Q: What does LDA give for In3BN2P2 in P3m1, trigonal?
A: The computed band-gap energy is 0.00 eV.

Task: estimate the HSE06+D3 result for InGa7Te3Se5 in P3m1.
Answer: computed smallest direct gap 1.008 eV

Task: estimate the MACE-MPA-0 (machine-learned potential) result for Hf2ZnAl in Pmmm.
Answer: arithmetic mean of the Voigt and Reuss shear moduli 56.43 GPa, VRH-averaged elastic modulus E 143.8 GPa, Poisson's ratio (Voigt–Reuss–Hill average) 0.275, polycrystalline longitudinal sound velocity 4.226 km/s, transverse sound velocity vt of the polycrystalline aggregate 2.355 km/s and elastic Debye temperature θD 296.1 K

Task: estimate the HSE06 result for the Au-Zn-Ga compound Au6ZnGa in P-6m2, hexagonal.
Answer: D(E) averaged from about 0.2 eV below to about 0.2 eV above EF 0.221 states/eV per atom

Q: What does r²SCAN give for CoNiPd4 in Amm2?
A: The D(E) averaged from about 0.2 eV below to about 0.2 eV above EF is 0.896 states/eV per atom, the spin polarization near the Fermi level is -70.89 % and the largest atomic spin magnetic moment is 2.286 μB.

Q: What does optB88-vdW give for IrSbTe in Pmn21?
A: The formation energy is -0.22 eV per atom.

Task: estimate the r²SCAN result for barium strontium antimonide (Ba2SrSb2) in P-3m1, trigonal.
Answer: directionally averaged hole effective mass (harmonic mean) 0.327 m0, arithmetic mean of the Voigt and Reuss shear moduli 11.99 GPa, VRH-averaged elastic modulus E 31.54 GPa, stiffness matrix element C11 46.32 GPa and stiffness matrix element C12 26.07 GPa

Task: estimate the TASK result for TcPdO4 in P21/c (-1.5% biaxial strain in the (001) plane).
Answer: D(E) averaged from about 0.4 eV below to about 0.4 eV above EF 0.463 states/eV per atom